Simulation summary

LDA (VWN) run on Ti2MnFe [P4/mmm], +2.25% biaxial strain in the (001) plane finished: net magnetic moment μ = 0.10 μB/atom
r2SCAN run on Ba3Cr2O5F2 [I4/mmm] finished: net magnetic moment μ = 0.00 μB/atom
PBEsol run on SrMn2As2 [P-3m1], spins ferromagnetic finished: net magnetic moment μ = 0.94 μB/atom
r2SCAN run on SbFeO3 [R3c], spins alternating (0001) planes finished: net magnetic moment μ = 0.00 μB/atom
PBE run on EuSnN2 [P3m1] finished: net magnetic moment μ = 1.66 μB/atom
RPBE run on Sr2TiRuO6 [P4/mmm] (remark: doubtful) finished: net magnetic moment μ = 0.04 μB/atom
PBEsol run on SrCo2P2 [I4/mmm], +1.6% uniaxial strain along [001], other dimensions held finished: net magnetic moment μ = 0.13 μB/atom
PBEsol run on FePtPd2 [F-43m], on the lattice of FePtNi2 finished: net magnetic moment μ = 0.85 μB/atom
LDA run on V2SbAsS6 [Cm] finished: net magnetic moment μ = 0.40 μB/atom
r2SCAN run on CaAgCoAs2 [I-4m2], -0.5% biaxial strain in the (001) plane finished: net magnetic moment μ = 0.00 μB/atom
LAK run on MoMnCdAl9 [P-6m2] finished: net magnetic moment μ = 0.22 μB/atom
PBE+U run on Sr2Ca2Ni3F14 [P-62m] finished: net magnetic moment μ = 0.10 μB/atom